DFT results

[DFT (PBE)] trilithium phosphide in P6/mmm (remark: without LO-TO splitting): highest-frequency Γ mode without LO–TO splitting = 541 cm-1
[DFT (PBEsol)] TiAl in P4/mmm, on the lattice of MnAl: average nearest-neighbor distance = 2.582 Å, mean Ti-site bond distance (CN = 12) = 2.634 Å
[DFT (PBEsol)] cesium mercury fluoride (Cs₂HgF₄) in I4/mmm: calculated direct gap Eg,dir = 3.508 eV
[DFT (PBE)] Pr-Co-Ga compound PrCo₁₀Ga₃ in Fmm2: unit-cell edge length a = 11.25 Å, lattice parameter b = 11.33 Å, length of lattice vector c = 11.60 Å